Simulation summary

When a surface Al atom (bonded to 3 O, and to Cl of the adsorbate; 0.1 Å below the adsorbate-free surface's top heavy atom) beside intact adsorbed TiCl4 on clean amorphous Al2O3 (coverage 0.90 per nm²) is calculated with HSE06 ΔSCF on r2SCAN+rVV10 geometries (remark: its lab check passed, but had no case like this; one small patch, and a learned potential made the glass; at best metastable, as a reacted form is lower), the core-level Al 2p3/2 binding-energy shift (relative to the substrate's own line) is 0.08 eV.
When a surface Al atom (bonded to 3 N, and to F of the adsorbate; 0.2 Å below the adsorbate-free surface's top heavy atom; one of 2 alike) beside intact adsorbed hexafluoroacetylacetone (enol) on bare AlN(10-10) (coverage 1.08 per nm²) is calculated with PBEsol ΔSCF on r2SCAN+rVV10 geometries (remark: its lab check passed, but had no case like this; at best metastable, as a reacted form is lower), the core-level Al 2p3/2 binding-energy shift (relative to the substrate's own line) is 0.76 eV.
When an Al atom (in C2H6Al; bonded to 2 C, and to O of the surface) of the adsorbed product of the step O-H* + AlMe3 → O-AlMe2* + CH4 on Si0.5Ge0.5(100) with Si–OH and Ge–H on every dimer, alternating sides along the dimer row (coverage 0.82 per nm²) is calculated with HSE06 ΔSCF on r2SCAN+rVV10 geometries (remark: not checked against measurements; one random arrangement of the alloy; the product may have lower forms), the core-level Al 2p3/2 binding-energy shift (relative to Al bonded to 3 C in gaseous AlMe3) is -0.69 eV.